## Si2Zr (No. 63), C49 structure, axes c < a < b, in tension along [100], other stresses relaxed
PBEsol results
true tensile stress σ at ε = 1%: 1.94 GPa
true tensile stress σ at ε = 2.5%: 4.69 GPa
true tensile stress σ at ε = 5%: 9.04 GPa
true tensile stress σ at ε = 7.5%: 12.9 GPa

## CSi (No. 216), under a constant hydrostatic pressure of 4 GPa, in tension along [100], other stresses relaxed, stress and strain counted from the hydrostatic state
PBEsol results
true tensile stress σ at ε = 15%: 55.0 GPa
true tensile stress σ at ε = 17.5%: 63.8 GPa
true tensile stress σ at ε = 20%: 72.1 GPa
true tensile stress σ at ε = 22.5%: 79.7 GPa
true tensile stress σ at ε = 25%: 86.3 GPa
true tensile stress σ at ε = 27.5%: 92.0 GPa

## VAl3 (I4/mmm), D022 structure, in tension along [001], other stresses relaxed
PBEsol results
true tensile stress σ at ε = 15%: 26.6 GPa

## Ru (No. 225), under a constant hydrostatic tension of 2 GPa, in tension along [100], other stresses relaxed, stress and strain counted from the hydrostatic state
RPBE results
true tensile stress σ at ε = 1%: 2.96 GPa
true tensile stress σ at ε = 2.5%: 7.26 GPa
true tensile stress σ at ε = 5%: 14.6 GPa

## OZn (No. 186), wurtzite structure, in uniaxial strain normal to (10-10), lateral lattice held
PBEsol results
true tensile stress σ at ε = 16.4%: 24.7 GPa
true tensile stress σ at ε = 18%: 24.0 GPa
true tensile stress σ at ε = 21%: 10.4 GPa

## AsB (No. 216), in tension along [210], other stresses relaxed
r²SCAN results
true tensile stress σ at ε = 1%: 2.90 GPa
true tensile stress σ at ε = 2.5%: 7.07 GPa
true tensile stress σ at ε = 5%: 13.4 GPa
true tensile stress σ at ε = 7.5%: 19.0 GPa
true tensile stress σ at ε = 10%: 23.8 GPa
true tensile stress σ at ε = 12.5%: 27.8 GPa

## Re (P63/mmc), in tension along [2-1-10], other stresses relaxed
RPBE results
remark: in r2SCAN the structure is unstable, or nearly so, even before it's strained; the structure may change to another form before the highest stress
true tensile stress σ at ε = 10%: 19.3 GPa
true tensile stress σ at ε = 12.5%: 20.3 GPa
true tensile stress σ at ε = 14.2%: 20.8 GPa
true tensile stress σ at ε = 15%: 20.7 GPa
true tensile stress σ at ε = 15.6%: 20.5 GPa
true tensile stress σ at ε = 16.2%: 19.8 GPa

## AlNi3 (No. 221), L12 structure, in tension along [100], other stresses relaxed
r²SCAN results
true tensile stress σ at ε = 1%: 1.50 GPa
true tensile stress σ at ε = 2.5%: 4.03 GPa
true tensile stress σ at ε = 5%: 8.68 GPa
true tensile stress σ at ε = 7.5%: 13.4 GPa
true tensile stress σ at ε = 10%: 18.2 GPa

## CZr (No. 225), in tension along [111], other stresses relaxed
r²SCAN results
true tensile stress σ at ε = 1%: 3.99 GPa
true tensile stress σ at ε = 2.5%: 9.99 GPa
true tensile stress σ at ε = 5%: 19.9 GPa
true tensile stress σ at ε = 7.5%: 29.3 GPa
true tensile stress σ at ε = 10%: 38.2 GPa
true tensile stress σ at ε = 12.5%: 46.3 GPa

## BP (No. 216), in tension along [100], other stresses relaxed
PBEsol results
true tensile stress σ at ε = 1%: 3.17 GPa
true tensile stress σ at ε = 2.5%: 7.92 GPa
true tensile stress σ at ε = 5%: 15.8 GPa
true tensile stress σ at ε = 7.5%: 23.5 GPa
true tensile stress σ at ε = 10%: 30.9 GPa
true tensile stress σ at ε = 12.5%: 37.9 GPa

## NiSi2 (No. 225), fluorite-type structure, in tension along [110], other stresses relaxed
RPBE results
true tensile stress σ at ε = 1%: 1.19 GPa
true tensile stress σ at ε = 2.5%: 2.91 GPa
true tensile stress σ at ε = 5%: 5.41 GPa
true tensile stress σ at ε = 7.5%: 7.94 GPa
true tensile stress σ at ε = 10%: 10.6 GPa
true tensile stress σ at ε = 12.5%: 13.0 GPa

## ScN (Fm-3m), in tension along [100], other stresses relaxed
PBEsol results
remark: past the first instability in r2SCAN
true tensile stress σ at ε = 20%: 24.7 GPa
true tensile stress σ at ε = 22.5%: 24.3 GPa
true tensile stress σ at ε = 25%: 23.8 GPa